uncharged 180° domain wall in a CuInP2S6-type monolayer of CuInP2S6, started between two rows of mobile ions, two walls per 4 cells
functional: DFT-LDA
remark: not checked against measurements; the wall may be at a saddle, and functionals differ widely
wall energy (negative if stripes are preferred): -3.04 meV/Å
wall width (from the steepest gradient between rows): 5.2 Å
peak polar displacement between the walls as a share of the uniform layer's: 1.01